Simulation summary

compound & space group & system & theory & remark & result \\
\hline
copper dialuminide (CuAl2) & I4/mcm, No. 140 & freestanding (100) thin film (t = 1.1 nm), 11 atomic planes thick, aluminum outermost on each side, initially 1.09 Å from the aluminum plane beneath & RPBE on rescaled r2SCAN geometries & - & density of states at the Fermi level 0.372 states/(eV atom) \\
nickel monosilicide (NiSi) & Pnma, No. 62 & freestanding (010) thin film (t = 1.34 nm), 8 monolayers & RPBE on rescaled r2SCAN geometries & - & density of states at the Fermi level 0.366 states/(eV atom) \\
copper (Cu) & Fm-3m, No. 225 & freestanding (111) thin film (t = 0.62 nm), thickness: 3 atomic layers, adsorbate: F (ordered, top side only), coverage: 9 atoms/nm² & PBEsol on rescaled r2SCAN geometries & - & density of states at the Fermi level (per atom of the conductor) 0.306 states/(eV atom) \\
rhodium aluminide (RhAl) & Pm-3m, No. 221 & randomly distributed Al_Rh substitutional defects, Rh-site fraction 12%, overall site fraction 6.1/100 & LDA on PBEsol geometries & - & density of states at the Fermi level 0.39 states/(eV atom) \\
tantalum(IV) carbide (TaC) & Fm-3m, No. 225 & Ta lattice sites left vacant at random, Ta-site fraction 24%, overall site fraction 12.0/100 & r2SCAN on PBEsol geometries & some light atoms bonded to each other & density of states at the Fermi level 0.28 states/(eV atom) \\
scandium trialuminide (Al3Sc) & Pm-3m, No. 221 & freestanding nanowire (growth direction [110], diameter 1.16 nm), 36 atoms/cell, cell formula Al27Sc9 & PBEsol on rescaled r2SCAN geometries & - & density of states at the Fermi level 0.743 states/(eV atom) \\
molybdenum (Mo) & Im-3m, No. 229 & freestanding (110) thin film (t = 2.23 nm), 10 monolayers & RPBE on rescaled r2SCAN geometries & - & density of states at the Fermi level 0.726 states/(eV atom) \\
PtAl & P2_13, No. 198 & freestanding (110) thin film (t = 0.34 nm), 6-atomic-layer slab with two Al-terminated surfaces, each cleaved 0.65 Å above the underlying mixed Al–Pt layer & DFT-r2SCAN & - & density of states at the Fermi level 0.504 states/(eV atom) \\
ruthenium monoaluminide (RuAl) & Pm-3m, No. 221 & freestanding (110) thin film (t = 0.21 nm), 1 monolayer & PBEsol on rescaled r2SCAN geometries & - & density of states at the Fermi level 0.991 states/(eV atom) \\
pentatitanium trisilicide (Ti5Si3) & P6_3/mcm, No. 193 & Ti lattice sites left vacant at random, Ti-site fraction 10%, overall site fraction 6.2/100 & DFT-PBEsol & - & density of states at the Fermi level 0.64 states/(eV atom) \\
elemental ruthenium (Ru) & P6_3/mmc, No. 194 & freestanding nanowire (growth direction [10-10], diameter 0.94 nm), 24 atoms per period & PBEsol + non-self-consistent spin-orbit coupling on rescaled r2SCAN geometries & functionals differ widely on its moments & density of states at the Fermi level 1.75 states/(eV atom) \\
niobium monoarsenide (NbAs) & I4_1md, No. 109 & freestanding (001) thin film (t = 0.59 nm), non-symmetric slab, 4 layers of atoms, niobium-terminated upper face decorated with ordered chlorine adatoms at an areal density of 8.3 nm⁻² & DFT-r2SCAN & - & density of states at the Fermi level (per atom of the conductor) 0.626 states/(eV atom) \\